DFT results

We ran MACE-MPA-0 (machine-learned potential) on VHf3N4 (space group Pmmm) (remark: without LO-TO splitting) and found that its highest phonon wavenumber at q = 0 (without LO–TO splitting) is 513 cm-1. We ran r2SCAN+D3(BJ)-ATM on VTaSr3O8 (space group R3m) (fixed Sr3VAsO8 cell) (remark: without LO-TO splitting) and found that its highest phonon wavenumber at q = 0 (without LO–TO splitting) is 970 cm-1. We ran MACE-MPA-0 (machine-learned potential) on MoWZrN2 (space group Cc) (remark: without LO-TO splitting) and found that its highest phonon wavenumber at q = 0 (without LO–TO splitting) is 436 cm-1. When Zn2CdMgBa2Se6 (space group C2/m) ((010)-plane biaxial strain: +1.6%) is calculated with PBEsol (remark: without LO-TO splitting), the highest phonon wavenumber at q = 0 (without LO–TO splitting) is 235 cm-1.